Q: What does HSE06 give for interstitial O2 in a-InGaZnO with In:Ga:Zn = 1:1:2 (remark: a learned potential made the glass; not checked against measurements; it may sooner change its charge at most sites; a lower hop is often missed; one hop doesn't show how mobile it is; the sites that gave a value needn't be typical)?
A: The O2 migration barrier standard deviation (lowest single hop per site, over sites next to voids, defect charge 0) is 0.47 eV.

Task: estimate the r2SCAN result for the Ge–Te complex (Ge_Si–Te_Si) in diamond cubic Si (Fd-3m) (in the q = 0 charge state) (remark: such values missed their lab check; one k-point can split like atoms by about 0.3 eV; the frozen core may make Si's shifts 10 to 20% too large).
Answer: Si 2p binding-energy shift from the defect-free crystal in the initial-state approximation (average of 3 atoms 4.7 Å from the defect center) 0.03 eV

Q: What does r2SCAN give for an O atom (bonded to 4 Zn; 3.64 Å from the defect) at interstitial H (charge +1; as a hydroxyl; nearest metals Zn at 2.5 Å, Zn at 2.5 Å, In at 2.6 Å, Zn at 2.9 Å and Zn at 2.9 Å) in amorphous In-Zn oxide (In:Zn = 1:1) (remark: not checked against measurements; a learned potential made the glass; without the cell's charged background, about 0.2 eV higher per unit of positive charge; with the core hole its sign may differ)?
A: The initial-state O 1s core-level binding energy shift relative to the O average in the defect-free film is -0.04 eV and the defect-induced initial-state shift in the O 1s binding energy of the same atom is -0.03 eV.

Task: estimate the r2SCAN result for an H atom (of a hydroxyl; nearest O at 0.998 and 1.75 Å; its O has In at 2.18 Å (which has 6 O), In at 2.23 Å (5 O), In at 2.32 Å (5 O)) at interstitial H (charge +1; as a hydroxyl; nearest metals In at 2.6 Å, Ga at 2.7 Å, In at 2.7 Å, In at 2.9 Å and In at 3.0 Å) in amorphous In-Ga-Zn oxide (In:Ga:Zn = 3:1:1) (remark: such values missed their lab check, which had only other elements; a learned potential made the glass).
Answer: C_Q (e²qQ/h) of ²H 0.201 MHz and electric-field-gradient (EFG) asymmetry η 0.04

Task: estimate the ωB97M-V//ωB97X-D3(BJ) result for the gas-phase dissociative ionization e⁻ + SnMe3(NiPr2) → SnMe2(NiPr2) + CH3⁺ + 2 e⁻ (remark: not checked against measurements).
Answer: thermochemical threshold at 0 K 12.59 eV

Q: What does r2SCAN+rVV10 give for the reaction O-Mo(NtBu)2(NMe2)* + H2O → O-Mo(NtBu)(NHtBu)(NMe2)(OH)* (addition across a double bond; following O-H* + Mo(NtBu)2(NMe2)2 → O-Mo(NtBu)2(NMe2)* + HNMe2; the grafted Mo is bonded to one O of the surface) on low-cristobalite SiO2(101) with 4.9 single silanol groups per square nanometre (1.63 nm² surface cell) (remark: not checked against measurements)?
A: The energy barrier measured from the adsorbed state is 0.49 eV, the ΔETS with reactants at infinite separation as reference is -0.27 eV and the reverse activation energy is 0.34 eV.

Q: What does PBEsol give for the band of the rock of CH3 bonded to Si (mixed with the Si-C stretch of CH3 bonded to Si; antisymmetric Si-C stretch of CH3 bonded to Si; the 4th highest in wavenumber of 4 such; 2 modes per cell) at the reacting site after the step SiMe3Cl → SiMe3* + Cl* on bare α-Al2O3(0001) (1.4 nm² cell) (remark: not checked against measurements; other bonds also changed, which the equation doesn't show; the product may have lower forms)?
A: The infrared intensity per cell for polarization perpendicular to the surface is 2.4 km/mol.

Q: What does r2SCAN give for Ir-doped Σ19 (116)[1-10] symmetric tilt grain boundary in bcc Mo (solute swapped for a Mo atom 1.6 Å from the plane of the boundary, one per 0.61 nm² of boundary area) (remark: this method missed its lab check)?
A: The solute segregation energy, referenced to a substitutional site in bulk Mo (negative values favour segregation) is -0.78 eV.

Task: estimate the transition-state theory with Eckart tunneling on ωB97M-V//ωB97X-D3(BJ) result for MoF6 + CH3CH2OH → Mo(CH3CH2O)F5 + HF (gas-phase protonolysis) (remark: this method missed its lab check on rates).
Answer: log10 of the fraction of collisions leading to reaction at 100 °C (high-pressure limit) -11.1, log10 of the fraction of collisions leading to reaction at 200 °C (high-pressure limit) -9.9, log10 of the fraction of collisions leading to reaction at 300 °C (high-pressure limit) -9.1 and log10 of the fraction of collisions leading to reaction at 400 °C (high-pressure limit) -8.6

Q: What does r2SCAN ΔSCF on r2SCAN+rVV10 geometries give for a Si atom (bonded to 3 C and Cl) of intact adsorbed SiMe3Cl on fluorinated wurtzite ZnO(10-10) with 11.9 F per nm² (areal coverage of 0.75 per square nanometer) (remark: its lab check passed, but had no case like this; the surface is metastable, as it has a lower form; at best metastable, as a reacted form is lower; a bond of the surface opens)?
A: The Si 2p3/2 BE (vs. E_vac of the adsorbate-free surface, one-point calibration to experiment) is 107.82 eV.

Q: What does r2SCAN+rVV10 give for HfO2:(Sc,H) in the polar Pca2₁ phase, 6.25% cation-site Sc and 3.12% anion-site H (unstressed, disorder represented by a single Hf30Sc2O62H2 quasirandom cell)?
A: The volume/cation is 33.05 Å3 and the ⟨δ_polar⟩ of the anions from fluorite sites is 0.281 Å.

Q: What does HISS give for substitutional Zn on an Hf site near the amorphous HfO2/amorphous InGaZnO4 interface (1.3 Å from interface 2 in a-HfO2, coordinated by 6 O) (remark: one site in one model; includes a wider rearrangement of the stack; involves a charge at which the stack's own anions bond to each other; the same calculation in HSE06 missed its lab check)?
A: The effective correlation energy U_eff at charge state +1 is -0.37 eV, the effective correlation energy U_eff at charge state 0 is 0.85 eV and the effective correlation energy U_eff at charge state -1 is -0.41 eV.

Task: estimate the PBEsol ΔSCF on r2SCAN geometries result for O on S's site next to W on Mo's site in 2H-MoS2 (P63/mmc) (2H polytype, at the measured lattice, charge 0, atom: Mo with 1 O at 2.08 Å and 5 S at 2.39 to 2.41 Å, 2.1 Å from the defect) (remark: such values missed their lab check, which had only other elements).
Answer: Mo 3d core-level shift relative to the perfect crystal 0.21 eV

Q: What does ωB97X-D3(BJ) give for the Si(CH3)4 + O → Si(CH2)(CH3)3 + OH abstraction transition state in the gas phase (along the triplet reaction coordinate)?
A: The absolute frequency of the imaginary mode is 1500 cm^-1, the Hirshfeld partial charge summed over the first reactant's atoms is 0.14 e and the net unpaired spin population on the atoms from the first reactant is 0.55.

Task: estimate the r2SCAN+rVV10 result for a C atom (in C3H9Si; bonded to 3 H and Si; one of 3 alike) of reacted SiMe3F (split into C3H9Si (on O) and F (on Zr)) on ZrO2(-111) (monoclinic, clean surface) (areal coverage of 0.75 per square nanometer) (remark: other products may be lower).
Answer: bonded C–H distance 1.09 Å, bonded C–Si distance 1.87 Å and height above the topmost non-hydrogen atom of the adsorbate-free surface 1.9 Å

Task: estimate the r2SCAN result for Si-doped GaP (F-43m, 3.9×10²⁰ cm⁻³, 1.56% of Ga sites substituted) (neutral dopants arranged periodically, fixed undoped r2SCAN cell, without spin-orbit interaction) (remark: not checked against measurements).
Answer: doping-induced valence band edge shift (aligned at the host cores) -0.025 eV, retained spectral weight at the valence band maximum (VBM) 99 %, Si-projected weight of the valence-band edge 0.1 %, energy shift of the bottom of the conduction band on doping, with the cores of the host atoms lined up -0.068 eV, Bloch spectral weight of the CB edge 92 % and fraction of the conduction band edge state on silicon 3.2 %

Q: What does HSE06 give for Sn on Zn's site in ZnTe (F-43m) (net spin 0 μB at charge +2 and 1 μB at charge +1) (remark: such values missed their lab check)?
A: The free-to-bound emission linewidth at 0 K (electron capture in charge state +2) is 0.18 eV and the spectral width of the emission at T = 0 K (h⁺ capture, initial q = +1) is 0.16 eV.

Q: What does RPBE//rev-vdW-DF2 give for CH3N(CH)CHC(CH2)O on a NiSi(010) surface terminated by both Ni and Si atoms (indexed with b < a < c) (remark: the same calculation in rev-vdW-DF2 missed its lab check)?
A: The E_form using CH4, NH3, H2O and H2 gases as references is 6.56 eV.

Task: estimate the PBE0-D3(BJ)/SMD//B3LYP-D4 with no outer waters and a literature proton hydration energy result for the reaction [Ba(NO3)(H2O)8]⁺(aq) ⇌ [Ba(NO3)(OH)(H2O)7](aq) + H⁺(aq) (ligand, in any protonation state: nitrate) (remark: the same calculation in ωB97M-V/SMD missed its lab check; the method's mean absolute error on like measurements is 4.1 log units).
Answer: pKa (25 °C) 18.3

Task: estimate the PBEsol on HSE06 geometries result for Fe at the La position in hexagonal La2O3 (charge 0, spin 5/2, about C3v symmetry, nucleus: La with 7 O at 2.33 to 2.74 Å, 3.36 Å from the atom with the most spin, mean of 3 alike).
Answer: local spin population from Voronoi analysis 0.006 electrons

Task: estimate the r2SCAN result for an O atom (neighbours Zn at 1.94 Å (which has 3 O), In at 2.14 Å (6 O), In at 2.14 Å (6 O); 2.99 Å from the defect) at an O vacancy with one H 2.9 Å away (charge -1; as H on metal; the missing O was bonded to 3 In and 1 Zn; the metals nearest to the vacant site are In at 1.9 Å, In at 2.1 Å, Zn at 2.2 Å, In at 2.2 Å and In at 3.6 Å) in a-In–Ga–Zn–O with cation ratio In:Ga:Zn = 4:1:1 (remark: not checked against measurements; a learned potential made the glass; it may ionize in a larger cell; metals trap two of the electrons, and in HSE06 such forms are almost never as stable as charge +1; without the cell's charged background, about 0.2 eV higher per unit of positive charge; with the core hole its sign may differ).
Answer: initial-state O 1s core-level binding energy shift relative to the O average in the defect-free film -0.57 eV and defect-induced initial-state shift in the O 1s binding energy of the same atom -0.99 eV

Q: What does all-electron r2SCAN ΔSCF on r2SCAN+rVV10 geometries give for a Cl atom (bonded to Bi; one of 3 alike) of gaseous bismuth trichloride (BiCl3) (isolated molecule) (remark: its lab check passed, but lacked some of these elements)?
A: The EB(Cl 2p3/2) − EB(Cl 2p3/2, Cl bonded to H in HCl gas) is -1.97 eV.

Q: What does RPBE + harmonic transition-state theory on rescaled r2SCAN geometries and vibrations give for an extra B atom in amorphous Ta4N5 (mean over cells, no tunneling) (remark: not checked against measurements; a most stable site has a host atom moved to another place, and a lower one may have been missed; the chain of hops may not join up in DFT; for H in metallic glasses such barriers are mostly above the measured ones; a learned potential made the glass; may be off by several orders of magnitude)?
A: The lg(D/(m²·s⁻¹)) at 25 °C is -53.1, the lg(D/(m²·s⁻¹)) at 100 °C is -43.7 and the lg(D/(m²·s⁻¹)) at 400 °C is -27.1.

Task: estimate the r2SCAN-D4/SMD//B3LYP-D4 result for aqueous-phase silicon–nitrogen bond hydrolysis assisted by H3PO4 in silicon nitride modeled as the Si(NH2)3-NHSiH3 cluster (3 additional explicit water molecules, 1 M etchant, associative mechanism) (remark: this method missed its lab check; probably overstates the barrier, as another protonated group would leave first; a lower path may exist; ωB97M-V's Si-N barriers are far below those from measured etch rates).
Answer: activation free energy at 25 °C (largest rise from the reactants or any earlier minimum) 36.0 kJ/mol and log10 of the Eyring rate constant per bond (s⁻¹) at 25 °C and 1 M etchant 6.5

Q: What does HISS give for a Si vacancy with added 4 H near the interface of pseudomorphic Si0.5Ge0.5 on Si(001) (in the silicon, 3.4 Å away from interface 1) (remark: one site in one model; the defect moves or rebonds away from this site; not checked against measurements)?
A: The passivation energy ΔE_pass w.r.t. molecular H2 at EF − E_VBM = Eg/2 in Si0.5Ge0.5 (< 0 if exothermic) is -3.74 eV.

Q: What does LAK on r2SCAN geometries give for a Ga atom (bonded to 4 O; 2.78 Å from the defect) at an O vacancy (charge +2; the missing O was bonded to 3 Ga; nearest metals Ga at 1.9 Å, Ga at 2.8 Å, Ga at 2.9 Å, Ga at 3.1 Å and Ga at 3.6 Å) in amorphous GaZnO_x (Ga/Zn = 5/1) (remark: such values missed their lab check; a learned potential made the glass; includes a lasting rearrangement of the glass)?
A: The nuclear quadrupole coupling constant C_Q of ⁷¹Ga is 26.3 MHz.

Task: estimate the HISS result for a Ge dangling bond (backed by two Ge and one Si) with added OH near the interface of SiO2 on relaxed Si0.25Ge0.75(001) (0.5 Å deep in Si0.25Ge0.75, measured from interface 2) (remark: one site in one model; the site was built around H, so may be tight; a lower structure may be missing; not checked against measurements).
Answer: ΔE_pass vs. O2 and H2 molecules, Fermi level at the Si0.25Ge0.75 midgap (exothermic < 0) -3.32 eV and passivation ΔE (exothermic negative) for reaction with H2O giving off 1/2 H2, Fermi level at gap center of Si0.25Ge0.75 -0.56 eV

Task: estimate the HSE06 result for the W–O complex (W_In–O_i) in monoclinic GaInO4Zn (P2/m) (cation-ordered structure, In site coordinated by 6 O, average distance 2.19 Å, total magnetic moment 1 μB for q = +2 and 0 μB for q = +1, metastable configuration for q = +2) (remark: one charge is never the lowest (negative U); such barriers missed their lab check, and real ones can be far lower).
Answer: ΔEb for electron capture, q = +2 (classical, from potential energy curves along the configuration coordinate) 0.10 eV and ΔEb for hole capture, q = +1 (classical, from potential energy curves along the configuration coordinate) 0.15 eV

Task: estimate the RPBE//rev-vdW-DF2 result for the decomposition of surface-bound IrO(CH2CHCHCH2) to surface-bound Ir(CH2CHCHCH2) and oxygen adatom on Ir(211).
Answer: activation energy (Ea) relative to the adsorbed reactant state 0.49 eV

Q: What does RPBE on r2SCAN geometries give for an excess In atom in non-crystalline Ti35Al15N50 (largest-void insertion with ionic relaxation, mean of the per-site values) (remark: the same calculation in r2SCAN missed its lab check; a learned potential made the glass; other atoms move most in some hops; single hops understate the barrier to diffusion)?
A: The lowest single-hop migration barrier is 1.31 eV and the insertion energy at the transition state of the easiest hop, with respect to bulk In is 3.84 eV.

Task: estimate the HSE06 on r2SCAN geometries result for a Ga atom (neighbours O at 1.80, 1.88 and 1.99 Å; H at 1.79 Å; nearest metal Zn at 2.70 Å; 1.7 Å from the defect) at an O vacancy holding one H (charge 0; as H on metal; the missing O was bonded to 3 Ga; nearest metals Ga at 1.7 Å, Ga at 2.0 Å, Ga at 2.0 Å, Zn at 3.5 Å and Ga at 3.5 Å) in amorphous Ga-Zn oxide (Ga:Zn = 2:1) (remark: a learned potential made the glass; this form is never the stable one in HSE06).
Answer: local s spin magnetization inside the PAW sphere 0.030 electrons, p-projected spin density integrated over the atomic PAW sphere 0.034 electrons and d component of the site-projected spin magnetisation (PAW sphere) 0.013 electrons

Task: estimate the HSE06 on r2SCAN geometries result for a Zn atom (bonded to 3 O and 1 H; to 4 O without the defect; 1.83 Å from the defect) at an O vacancy holding one H (charge +1; as H on metal; the missing O was bonded to 1 In, 1 Ga and 2 Zn; nearest metals Ga at 1.8 Å, Zn at 2.0 Å, In at 2.5 Å, Zn at 2.6 Å and Ga at 3.2 Å) in a-In–Ga–Zn–O with cation ratio In:Ga:Zn = 1:1:4 (remark: such values missed their lab check; a learned potential made the glass).
Answer: ⁶⁷Zn quadrupole coupling C_Q (eQV_zz/h) -24.7 MHz